At the BEEF-vdW level, Mo2FeTe4 in P-1, no. 2 shows a theoretical band gap of 0.00 eV.